Ta2O5 (space group Cmmm, orthorhombic) was studied in DFT (LDA), where its relative energy E_rel (reference: Pbam structure) equals -133.2 meV/atom. Within DFT (LDA), inverse spinel Cd2SnO4 (space group Imma, orthorhombic) (remark: doubtful: it includes the strain energy of another functional's geometry) is found to have a relative energy E_rel (reference: Pbam structure) of 27.01 meV/atom. Within DFT (LDA), R-Nb2O5 is found to have a relative energy E_rel (reference: Pbam structure) of -17.28 meV/atom.